Crystal & Space group & System & Theory & Remark & Result \\
\hline
β-gallia & C2/m, #12 & Ag substituting for Ga (Ag$_{Ga}$), charge 0, spin 1, on the Ga site with 6 O at a mean 2.00 Å, about Cs symmetry, nucleus: O with 2 Ga at 1.81 to 1.82 Å and 1 Ag at 2.08 Å, 2.08 Å from the atom with the most spin & r²SCAN on HSE06 geometries & - & ¹⁷O nuclear quadrupole coupling e²Qq/h 7.41 MHz; integrated spin magnetization in the atom's Voronoi volume 0.140 electrons \\
tetragonal hafnium(IV) silicate & I4$_1$/amd, #141 & Sn substituting for Hf (Sn$_{Hf}$), charge +1, spin 1/2, about C1 symmetry, nucleus: O with 1 Si at 1.66 Å and 1 Hf at 2.12 Å, with the most spin & r²SCAN on HSE06 geometries & - & ¹⁷O nuclear quadrupole coupling e²Qq/h -7.88 MHz; integrated spin magnetization in the atom's Voronoi volume 0.498 electrons \\
baddeleyite-type hafnium dioxide & - & defect pair of La substituting for Hf and Y substituting for Hf (La$_{Hf}$–Y$_{Hf}$), charge -1, spin 1/2, about C1 symmetry, nucleus: O with 1 O at 2.13 Å, 3 Hf at 2.20 to 2.21 Å and 1 Y at 2.46 Å, 2.13 Å from the atom with the most spin & r²SCAN on HSE06 geometries & this charge is never the stable one & ¹⁷O nuclear quadrupole coupling e²Qq/h -5.51 MHz; integrated spin magnetization in the atom's Voronoi volume 0.370 electrons \\
zircon (ZrSiO$_4$) & - & defect pair of an O vacancy and a H interstitial defect (V$_{O}$–H$_{i}$), charge -2, spin 1/2, about C1 symmetry, nucleus: O with 1 Si at 1.62 Å and 2 Zr at 2.10 to 2.29 Å, 2.29 Å from the atom with the most spin & r²SCAN on HSE06 geometries & - & ¹⁷O nuclear quadrupole coupling e²Qq/h -3.00 MHz; integrated spin magnetization in the atom's Voronoi volume 0.034 electrons \\
sapphire (aluminium oxide) & - & defect pair of Hf substituting for Al and a H interstitial defect (Hf$_{Al}$–H$_{i}$), charge -1, spin 1/2, about C1 symmetry, nucleus: O with 3 Al at 1.81 to 1.91 Å and 1 Hf at 2.09 Å, 2.09 Å from the atom with the most spin & DD-PBE0 on HSE06 geometries & the sign means little, as η is near 1 & ¹⁷O nuclear quadrupole coupling e²Qq/h 2.68 MHz \\
ordered Hf$_{0.5}$Zr$_{0.5}$O$_2$ & Pc, #7 & defect pair of Y substituting for Hf and Y substituting for Zr (Y$_{Hf}$–Y$_{Zr}$), polar orthorhombic phase, Hf and Zr in alternate (001) planes, charge -1, spin 1/2, about C1 symmetry, nucleus: O with 2 Hf at 2.05 to 2.28 Å and 1 Zr at 2.18 Å, 2.36 Å from the atom with the most spin & r²SCAN on HSE06 geometries & this charge is never the stable one & ¹⁷O nuclear quadrupole coupling e²Qq/h -4.24 MHz; integrated spin magnetization in the atom's Voronoi volume 0.277 electrons \\
monoclinic ZrO2 & P21/c & Tc on Zr's site, charge -3, spin 1, about C1 symmetry, nucleus: O with 2 Zr at 2.02 to 2.04 Å and 1 Tc at 2.03 Å, 2.03 Å from the atom with the most spin & r²SCAN on HSE06 geometries & this charge is never the stable one; the ground state is unsure & ¹⁷O nuclear quadrupole coupling e²Qq/h -1.62 MHz; integrated spin magnetization in the atom's Voronoi volume 0.051 electrons \\
hexagonal La2O3 & P-3m1 & N on O's site next to interstitial H, charge -1, spin 1/2, on the O site with 6 La at a mean 2.73 Å, about C3v symmetry, nucleus: O with 4 La at 2.30 to 2.42 Å and 1 H at 2.64 Å, 2.64 Å from the atom with the most spin, mean of 3 alike & r²SCAN on HSE06 geometries & this charge is never the stable one & ¹⁷O nuclear quadrupole coupling e²Qq/h 0.95 MHz; integrated spin magnetization in the atom's Voronoi volume 0.043 electrons \\